r2SCAN+rVV10 gives (111)-oriented bixbyite Y2O3 with 3.1 oxygen atoms per nm² of its clean surface exchanged for bromine at 2 Br per O (A = 1.94 nm² per surface cell) (remark: a rebuilt layer, which a real surface needn't reach; from a provisional projection) a mean Br-Y ICOHP (added Br bonded to 3 Y) of -2.33 eV and a mean Br-Y bond order ICOBI (added Br bonded to 3 Y) of 0.37.